We ran PBEsol ΔSCF on r2SCAN+rVV10 geometries on a Se atom (in Cl2HHfSe; bonded to H and Hf; accepting an H bond from O) of the adsorbed product of the step O-HfCl3* + H2Se → O-HfCl2(SeH)* + HCl (earlier: HfCl4 binds at O-H and loses Cl as HCl) on α-cristobalite SiO2 (101) with silanol number αOH = 4.9 nm⁻² (single silanols) (0.61 nm⁻² coverage) (remark: not checked against measurements; the product may have lower forms) and found that its Se 3d5/2 core-level shift with respect to Se bound to 2 H atoms in gaseous H2Se is -2.07 eV.